DFT results

Within r²SCAN+rVV10, the Ag/o-HfO2/Ag stack in short circuit ((001)-oriented Pca2_1 film, (111)-oriented metal) (8 cation planes thick, fcc Ag strained to fit the film, abrupt single-domain model, polarization counted from cubic fluorite, planes counted from the interface that the polarization points away from) (remark: not checked against measurements) is found to have a polar cation–anion off-centring along the film normal in cation layer 2 of 0.28 angstrom, a polar cation–anion off-centring along the film normal in cation layer 3 of 0.29 angstrom, a polar cation–anion off-centring along the film normal in cation layer 4 of 0.29 angstrom, a polar cation–anion off-centring along the film normal in cation layer 5 of 0.29 angstrom, a polar cation–anion off-centring along the film normal in cation layer 6 of 0.30 angstrom and a polar cation–anion off-centring along the film normal in cation layer 7 of 0.33 angstrom.

Within r²SCAN+rVV10, an MFM capacitor at V = 0 (film: Pca21 Hf0.5Zr0.5O2 (001), both electrodes: TiN (111) with Ti termination) (8 cation planes thick, ordered alloy, rock-salt TiN strained to fit the film, abrupt single-domain model, polarization counted from cubic fluorite, polarized from bottom to top, with one O vacancy between cation planes 1 and 2 from the bottom, on a site that is threefold in the bulk, one per 79 Å², neutral cell, planes counted from the interface that the polarization points away from) (remark: not checked against measurements; the film became distorted at an interface) is found to have a polar cation–anion off-centring along the film normal in cation layer 2 of 0.25 angstrom, a polar cation–anion off-centring along the film normal in cation layer 3 of 0.26 angstrom, a polar cation–anion off-centring along the film normal in cation layer 4 of 0.26 angstrom, a polar cation–anion off-centring along the film normal in cation layer 5 of 0.26 angstrom, a polar cation–anion off-centring along the film normal in cation layer 6 of 0.26 angstrom and a polar cation–anion off-centring along the film normal in cation layer 7 of 0.17 angstrom.

a shorted capacitor of polar (Pca21) Hf0.5Zr0.5O2 (001) between O-ended IrO2(100) electrodes (8 cation planes thick, ordered alloy, rutile IrO2 strained to fit the film, abrupt single-domain model, polarization counted from cubic fluorite, polarized from bottom to top, with one O moved from the film's outermost layer into the electrode at the top interface, one per 79 Å², neutral cell, planes counted from the interface that the polarization points away from) was studied in r²SCAN+rVV10 (remark: not checked against measurements; an electrode reconstructed; the film became distorted at an interface), where its polar cation–anion off-centring along the film normal in cation layer 2 equals 0.09 angstrom, its polar cation–anion off-centring along the film normal in cation layer 3 equals 0.18 angstrom, its polar cation–anion off-centring along the film normal in cation layer 4 equals 0.18 angstrom, its polar cation–anion off-centring along the film normal in cation layer 5 equals 0.19 angstrom, its polar cation–anion off-centring along the film normal in cation layer 6 equals 0.18 angstrom and its polar cation–anion off-centring along the film normal in cation layer 7 equals 0.18 angstrom.

a shorted capacitor of polar (Pca21) ZrO2 (001) between Mo(110) electrodes (6 cation planes thick, bcc Mo strained to fit the film, abrupt single-domain model, polarization counted from cubic fluorite, planes counted from the interface that the polarization points away from) was studied in r²SCAN+rVV10 (remark: not checked against measurements), where its polar cation–anion off-centring along the film normal in cation layer 2 equals 0.27 angstrom, its polar cation–anion off-centring along the film normal in cation layer 3 equals 0.29 angstrom, its polar cation–anion off-centring along the film normal in cation layer 4 equals 0.29 angstrom and its polar cation–anion off-centring along the film normal in cation layer 5 equals 0.29 angstrom.

an MFM capacitor at V = 0 (film: Pca21 HfO2 (001), both electrodes: ZrN (111) with N termination) (8 cation planes thick, rock-salt ZrN strained to fit the film, abrupt single-domain model, polarization counted from cubic fluorite, planes counted from the interface that the polarization points away from) was studied in r²SCAN+rVV10 (remark: not checked against measurements; the electrode is strained by up to 6.9%; an electrode reconstructed), where its polar cation–anion off-centring along the film normal in cation layer 2 equals 0.41 angstrom, its polar cation–anion off-centring along the film normal in cation layer 3 equals 0.34 angstrom, its polar cation–anion off-centring along the film normal in cation layer 4 equals 0.35 angstrom, its polar cation–anion off-centring along the film normal in cation layer 5 equals 0.35 angstrom, its polar cation–anion off-centring along the film normal in cation layer 6 equals 0.36 angstrom and its polar cation–anion off-centring along the film normal in cation layer 7 equals 0.37 angstrom.

Within r²SCAN+rVV10, a shorted capacitor of polar (Pca21) ZrO2 (001) between RhAl(110) electrodes (8 cation planes thick, CsCl-type RhAl strained to fit the film, abrupt single-domain model, polarization counted from cubic fluorite, planes counted from the interface that the polarization points away from) (remark: not checked against measurements) is found to have a polar cation–anion off-centring along the film normal in cation layer 2 of 0.31 angstrom, a polar cation–anion off-centring along the film normal in cation layer 3 of 0.32 angstrom, a polar cation–anion off-centring along the film normal in cation layer 4 of 0.32 angstrom, a polar cation–anion off-centring along the film normal in cation layer 5 of 0.32 angstrom, a polar cation–anion off-centring along the film normal in cation layer 6 of 0.33 angstrom and a polar cation–anion off-centring along the film normal in cation layer 7 of 0.34 angstrom.

an MFM capacitor at V = 0 (film: Pca21 Hf0.5Zr0.5O2 (001), both electrodes: WN (0001) with W termination) (8 cation planes thick, ordered alloy, NiAs-type WN strained to fit the film, abrupt single-domain model, polarization counted from cubic fluorite, planes counted from the interface that the polarization points away from) was studied in r²SCAN+rVV10 (remark: not checked against measurements; the electrode is strained by up to 7.2%), where its polar cation–anion off-centring along the film normal in cation layer 2 equals 0.26 angstrom, its polar cation–anion off-centring along the film normal in cation layer 3 equals 0.29 angstrom, its polar cation–anion off-centring along the film normal in cation layer 4 equals 0.29 angstrom, its polar cation–anion off-centring along the film normal in cation layer 5 equals 0.30 angstrom, its polar cation–anion off-centring along the film normal in cation layer 6 equals 0.30 angstrom and its polar cation–anion off-centring along the film normal in cation layer 7 equals 0.30 angstrom.

Within r²SCAN+rVV10, the W/o-Hf0.5Zr0.5O2/W stack in short circuit ((001)-oriented Pca2_1 film, (110)-oriented metal) (8 cation planes thick, ordered alloy, bcc W strained to fit the film, abrupt single-domain model, polarization counted from cubic fluorite, with 1/2 O removed and 1/2 N added for each outermost cation at its top interface, polarized away from the top interface, planes counted from the interface that the polarization points away from) (remark: not checked against measurements) is found to have a polar cation–anion off-centring along the film normal in cation layer 2 of 0.29 angstrom, a polar cation–anion off-centring along the film normal in cation layer 3 of 0.30 angstrom, a polar cation–anion off-centring along the film normal in cation layer 4 of 0.31 angstrom, a polar cation–anion off-centring along the film normal in cation layer 5 of 0.31 angstrom, a polar cation–anion off-centring along the film normal in cation layer 6 of 0.31 angstrom and a polar cation–anion off-centring along the film normal in cation layer 7 of 0.32 angstrom.